DFT results

Task: estimate the DFT (PBEsol) result for ruthenium as a solute on the (111) face of Cu (copper) (Fm$\bar{3}$m) (Ru adsorbed on the terrace, one atom every 7.6 Å along the step direction, unreconstructed stepped (332) surface with 11.7 Å wide terraces separated by close-packed, {111}-microfaceted B steps) (remark: converged only to about 0.04 eV).
Answer: WF shift vs. the pristine surface -0.31 eV

Q: What does DFT (r2SCAN) give for HfO$_2$ (polar orthorhombic, Pca2_1) with Sc on 6.25% of cation sites and O-site vacancies of which 1.56% of O sites are compensating and 3.12% uncompensated (σ = 0, Hf$_{30}$Sc$_2$O$_{61}$ SQS (one configuration), monodomain, direction 1 = longest axis, direction 3 = +P defined from the fluorite structure) (remark: not checked against measurements)?
A: The piezoelectric tensor element e33 is -1.37 C m⁻², the piezoelectric tensor element e31 is -1.57 C m⁻², the piezoelectric tensor element e32 is -1.30 C m⁻², the piezoelectric tensor element e15 is -0.26 C m⁻² and the piezoelectric tensor element e24 is 0.57 C m⁻².

Q: What does PBE0-D3(BJ)/SMD//B3LYP-D4 give for OH⁻-mediated Sn–O bond scission in the SnO$_2$ model cluster Sn(OH)$_3$-OSn(OH)$_3$ in water (1 further explicit water, etchant at 1 mol/L, hydrolysis) (remark: this method missed its lab check; the metal has fewer neighbors than in many solids, so may react far more easily than its film; the metal may hold too few waters; with so few waters the separated reactants lie too high, so the etchant seems too reactive; ωB97M-V's barriers on metals are below measured ones; forms with a further bridge, which can be much lower, were left out)?
A: The activation free energy at 25 °C (largest rise from the reactants or any earlier minimum) is 39.0 kJ mol⁻¹ and the log10 of the Eyring rate constant per bond (s⁻¹) at 25 °C and 1 M etchant is 6.0.

Q: What does DFT (PBEsol) give for wurtzite-type AlN with indium substituted on 33.3% of the cation sites ((0001) film, -1% biaxial strain, one Al$_{32}$In$_{16}$N$_{48}$ SQS, single-domain) (remark: the same calculation in r2SCAN+rVV10 missed its lab check)?
A: The effective d$_{33}$ of a film clamped by its substrate, along the film normal is 3.39 pm/V.

Task: estimate the ωB97M-V/SMD//B3LYP-D4 result for the intermediate in the aqueous cleavage of the Si-C bond of Si(OSiH3)2(OH)-CH3 (a cluster model of a low-k organosilicate) by HF (3 further explicit waters, etchant at 1 mol/L, associative path; at this point: adduct).
Answer: Wiberg bond index of the Si–C bond to the leaving group 0.77, IAO partial charge of the central Si 1.81 e, net atomic charge of the leaving C from IAO population analysis -0.92 e and Wiberg bond index (WBI) for the new Si-F bond 0.46

Q: What does CCSD(T)//ωB97X-D3(BJ) give for the fragmentation of an isolated YCl$_3$(CO) molecule into YCl$_3$⁻ and CO upon electron attachment (remark: not checked against measurements)?
A: The thermochemical threshold E$_{th}$(0 K) is -0.94 eV.

Q: What does ωB97X-D3(BJ) give for gaseous CuF (name: copper monofluoride)?
A: The r(Cu-F) is 1.774 angstrom.

Q: What does r²SCAN+rVV10 give for H-covered Pt(111) at a coverage of 5.0 H atoms/nm², starting from the clean surface (0.80 nm² slab cell) (remark: from a provisional projection; r2SCAN+rVV10's magnetism here may be an artefact)?
A: The average back-bond ICOHP to Pt before surface modification (bonds that stay intact, surface Pt that receives 1 added H) is -1.08 eV and the post-modification mean ICOHP of surviving Pt-Pt back bonds at surface Pt bonded to 1 added H is -0.99 eV.

Q: What does DFT (r2SCAN) give for Re on the Al site in AlN (aluminium nitride) (most stable configuration of each charge state) (remark: not checked against measurements)?
A: The relaxation volume of the defect with charge 0 is 4.2 Å^3, the slope of the defect formation energy versus biaxial strain in the (001) plane (tensile positive) for charge state 0 is -160 meV/% and the dE_f/dε (uniaxial stress ∥ [100], tensile ε > 0, q = 0) is -57 meV/%.

Task: estimate the DFT (r2SCAN) result for an O atom (bonded to 2 Ga and 1 Zn; 3.00 Å from the defect) at an O vacancy (charge 0; the missing O was bonded to 1 In, 1 Ga and 2 Zn; nearest metals Ga at 1.5 Å, Zn at 1.7 Å, In at 2.3 Å, Zn at 2.6 Å and Zn at 3.3 Å) in amorphous InGaZnO$_4$ (a-InGaZnO$_4$) (remark: such values missed their lab check; a learned potential made the glass).
Answer: C_Q(¹⁷O) 6.04 MHz and EFG asymmetry parameter η 0.45

Task: estimate the ωB97X-D3(BJ) result for gaseous ZrCl2(OH)2⁺ (doublet, cation of: dichlorodihydroxozirconium).
Answer: Zr–Cl distance (center to ligand) 2.438 angstrom, Zr–O distance (center to ligand) 1.864 angstrom, angle Cl-Zr-Cl 66 deg, Cl–Zr–O angle 116 deg and angle O-Zr-O 116 deg

Task: estimate the RPBE//r²SCAN+rVV10 result for bis(dimethylamino)dimethylsilane adsorbed on clean tungsten (110) surface (in-plane cell area 1.13 nm²) (remark: not checked against measurements).
Answer: molecular adsorption energy (negative if bound) 0.62 eV

Task: estimate the PBEsol ΔSCF on r²SCAN geometries result for a Hf atom (bonded to 7 O at 2.02 to 2.32 Å; 3.1 Å from the defect's centre; 3.1 Å into the amorphous HfO2 from the electrode's outer plane) at Al on N's site (0.7 Å outside the electrode's outer plane) in a stack of amorphous HfO2 between TiN(001) electrodes with 5.2 more O per nm² (remark: atoms' shifts narrowly missed their lab check; one small model of the interface; the stack has a lower, rebuilt form; includes a wider rearrangement of the stack; atoms move off their sites; the frozen core made Hf's shifts 21% too large in test molecules).
Answer: Hf 4f core-level shift relative to the same atom in the defect-free structure -0.09 eV, Hf 4f core-level shift in the initial-state approximation, with respect to the same atom in the absence of the defect -0.11 eV and contribution of final-state screening to the hafnium 4f XPS shift compared with the same atom without the defect 0.02 eV

Task: estimate the HSE06-D3(BJ)//r²SCAN+rVV10 result for the etch step *OH + *OH → *O + H2O(g) (H2O forming from OH and a neighbouring OH; once the site has reacted with 2 HF) on clean MgO(100) surface (A$_{cell}$ = 1.41 nm²) (remark: not checked against measurements; a better way to the gas may need less).
Answer: desorption energy of the gas-phase product 1.49 eV

Q: What does ωB97X-D3(BJ) give for gaseous FeMe⁺ (quintet, cation of: methyliron)?
A: The r(Fe-C) is 1.946 angstrom.

Task: estimate the ωB97X-D3(BJ) result for gaseous NBr2⁻ (triplet, in loosely held pieces, anion of: nitrogen dibromide).
Answer: zero-point energy correction 0.062 eV